Simulation summary

With rev-vdW-DF2, we obtain for GeAs4S7 (P-3m1, trigonal) a formation energy from the elements of -0.21 eV/atom.
Calculations on ordered BeS0.5Te0.5 (I-42d, tetragonal) with DFT-HSE06 yield a formation energy from the elements of -0.78 eV/atom.
Calculations on intermetallic Sc3Ag2In (P4/mmm, tetragonal) with DFT-HSE06 (remark: doubtful: it includes the strain energy of another functional's geometry) yield a formation energy from the elements of -0.37 eV/atom.
Calculations on In4B3P7 (Imm2) with DFT-r2SCAN yield a formation energy from the elements of -0.11 eV/atom.
With DFT (LDA), we obtain for PdK2F3Cl (Amm2, orthorhombic) (remark: doubtful: it includes the strain energy of another functional's geometry) a formation energy from the elements of -2.11 eV/atom.
With HSE06+D3(BJ), we obtain for C6Cl4F8N2O6 (P-1, triclinic) a formation energy from the elements of -0.80 eV/atom.
Calculations on C12H12Br4CuN2 (P-1, triclinic) with DFT (LDA) (remark: doubtful: it includes the strain energy of another functional's geometry) yield a formation energy from the elements of -0.17 eV/atom.
With DFT (LDA), we obtain for the tungsten vanadium sulfide WVS4 (Cm, monoclinic) (remark: doubtful: it includes the strain energy of another functional's geometry) a formation energy from the elements of -1.04 eV/atom.
Calculations on RuFe3Ga4 (P4/mmm) with PET-OMat-S (machine-learned potential) yield a formation energy from the elements of -0.09 eV/atom.
Calculations on Mn2Ta2CSi2 (I4/mmm) with PET-OMat-S (machine-learned potential) yield a formation energy from the elements of -0.39 eV/atom.
Calculations on the strontium copper tin germanide Sr2Cu2SnGe3 (Amm2, orthorhombic) with LAK (remark: doubtful: it includes the strain energy of another functional's geometry) yield a formation energy from the elements of -0.33 eV/atom.
With SevenNet-0 (machine-learned potential), we obtain for CdSnSe (R3m) (remark: doubtful: it relaxed to a cell whose proportions differ from the given one's by over 8%) a formation energy from the elements of -0.14 eV/atom.
With OFR2, we obtain for intermetallic FeRhPtNi (Pmmm, orthorhombic) (remark: doubtful: it includes the strain energy of another functional's geometry) a formation energy from the elements of -0.13 eV/atom.
Calculations on the potassium gadolinium ruthenium oxide KGdRu2O6 (P4/mmm, tetragonal) with DFT-PBEsol yield a formation energy from the elements of -1.76 eV/atom.
Calculations on AlHfCN (P3m1, trigonal) with DFT-r2SCAN (remark: doubtful) yield a formation energy from the elements of -0.64 eV/atom.
Calculations on intermetallic CaFeSn (P4/nmm, tetragonal) with DFT-PBEsol yield a formation energy from the elements of -0.21 eV/atom.
With PET-OMat-S (machine-learned potential), we obtain for Zn2HgBeS3Se (Cm, monoclinic) a formation energy from the elements of -0.59 eV/atom.
With BEEF-vdW, we obtain for the copper magnesium chloride Cu2MgCl4 (Aem2, orthorhombic) (remark: doubtful: this method may have relaxed the cell to another structure than the given one) a formation energy from the elements of -1.12 eV/atom.
Calculations on intermetallic Rh2CoNiAl4 (R-3m, rhombohedral) with DFT-HSE06 yield a formation energy from the elements of -0.90 eV/atom.
With SevenNet-0 (machine-learned potential), we obtain for BeCaPH (P3m1, trigonal) a formation energy from the elements of -0.82 eV/atom.
Calculations on intermetallic Co4PtCu (Pmm2, orthorhombic) with DFT-HSE06 (remark: doubtful) yield a formation energy from the elements of -0.20 eV/atom.
Calculations on Ti2Sr2As2OF2 (I4/mmm, tetragonal) with r2SCAN+rVV10 yield a formation energy from the elements of -2.67 eV/atom.
Calculations on GeTi4S7Se3 (P3m1) with rev-vdW-DF2 yield a formation energy from the elements of -1.15 eV/atom.
Calculations on intermetallic Mg3CdHf4Co6 (Pm, monoclinic) with PET-OMat-S (machine-learned potential) yield a formation energy from the elements of -0.06 eV/atom.